Simulation summary

cubic Te(0 0 1) surface (space group No. 221), slab thickness = 13.0 Å
functional: r2SCAN+SOC
remark: doubtful: it includes the strain energy of another functional's geometry
E_surf: 0.16 J/m^2

cubic Hf4Co7Ge6 (space group No. 229), point defect Cd_{Ge}, with 8.33% cadmium
functional: GGA-PBEsol
D(E) averaged from about 0.4 eV below to about 0.4 eV above EF: 0.454 states/eV per atom

Ti8Ru3Pd (space group P4/mmm)
functional: v2-sregTM
D(E) averaged from about 0.4 eV below to about 0.4 eV above EF: 0.913 states/eV per atom

tetragonal AuAgIn (space group No. 107), neutral point defect Ag_{Au}, 27-atom host supercell
functional: HSE03
D(E) averaged from about 0.4 eV below to about 0.4 eV above EF: 0.295 states/eV per atom

orthorhombic RuNi4(0 1 0) surface (space group No. 71), slab thickness = 5.3 Å
functional: r²SCAN
D(E) averaged from about 0.2 eV below to about 0.2 eV above EF: 1.250 states/eV per atom
spin polarization around the Fermi energy: -48.54 %
max. atomic spin moment ms: 1.220 μB

cubic Fr2TlRhF6(1 1 0) surface (space group No. 225), slab thickness = 6.5 Å
functional: r²SCAN
E_surf: 0.26 J/m^2

hexagonal Zr2NiP2(10-10) surface (space group No. 194), slab thickness = 13.0 Å
functional: HSE
E_vac − EF: 3.75 eV

monoclinic Mg4Pd2Sn5 (space group No. 10), neutral point defect Mg_{i}, 33-atom host supercell
functional: HSEsol
D(E) averaged from about 0.4 eV below to about 0.4 eV above EF: 0.329 states/eV per atom

trigonal HfW11Mo9C21 (space group No. 157)
functional: r²SCAN
D(E) averaged from about 0.4 eV below to about 0.4 eV above EF: 0.229 states/eV per atom

Ni2CuIn2, (11-20) film, about 8 Å thick (on the ordered crystal's own axes), with Al for the outermost In
functional: HISS
calculated electronic band gap: 0.00 eV

monoclinic YAg5Al7 (space group No. 5), neutral point defect V_{Al} (next to 4 Ag and 6 Al), 26-atom host supercell
functional: LDA
D(E) averaged from about 0.4 eV below to about 0.4 eV above EF: 0.283 states/eV per atom

tetragonal AuZn4Ga(1 1 0) surface (space group No. 123), slab thickness = 9.7 Å
functional: GGA-PBEsol
E_vac − EF: 4.39 eV

monoclinic Pt5Ni4(0 0 1) surface (space group No. 12), slab thickness = 22.7 Å
functional: r²SCAN
calculated electronic band gap: 0.00 eV

tetragonal LiCu2AgZrSe4 (space group No. 111)
functional: GGA-PBEsol
remark: doubtful: the cell and its end members may not have kept one structure
enthalpy of mixing ΔH_mix from the P-43m end members LiAg3ZrSe4 and LiCu3ZrSe4: -12.70 meV/atom

Pd2AgCu9Sn4 (space group Pm), Au substituting for Cu (site 3 of 9), 1 in 18
functional: r²SCAN
D(E) averaged from about 0.4 eV below to about 0.4 eV above EF: 0.288 states/eV per atom

rhombohedral Mg2Cd2Zn3O7 (space group No. 160), neutral point defect Zn_{Mg} (site 2 of 2), 42 atoms per supercell, pure elements as reference
functional: r2SCAN+rVV10
defect formation enthalpy ΔHf: 2.38 eV

tetragonal TiVZn4(1 1 0) surface (space group No. 123), slab thickness = 3.8 Å
functional: r²SCAN
spin polarization around the Fermi energy: -36.44 %
max. atomic spin moment ms: 1.169 μB

rhombohedral Zn23CdS4Se20 (space group No. 146)
functional: HISS
calculated max. energy gap near EF: 2.869 eV
calculated energy gap between occupied and unoccupied states: 2.869 eV

rhombohedral InGa6P3As4 (space group No. 160), neutral point defect V_{Ga} (site 3 of 6), 42-atom host supercell
functional: r²SCAN
average outward movement of the atoms coordinating the defect site: -0.224 Å
maximum host-atom displacement: 0.227 Å

tetragonal RhCoPd2As2 (space group No. 115)
functional: r²SCAN
unit-cell edge length a: 3.780 Å
lattice constant c: 6.158 Å

monoclinic Mg2SnGe2O8 (space group No. 12)
functional: HSE
average distance d_avg from Ge to the 6 nearest atoms: 1.911 Å
average distance d_avg from Sn to the 6 nearest atoms: 2.047 Å

tetragonal Fe5Pt2Pd2Ni (space group No. 99)
functional: EAM (force field)
incompressibility: 180 GPa

Bi4STe4Se (space group Cm)
functional: r2SCANh
remark: doubtful: it includes the strain energy of another functional's geometry
enthalpy of mixing ΔH_mix from the Cm end members Bi4STe5 and Bi4SSe5: -5.323 meV/atom

tetragonal BaZrIr(1 0 0) surface (space group No. 129), slab thickness = 7.0 Å
functional: GGA-PBEsol
E_vac − EF: 2.88 eV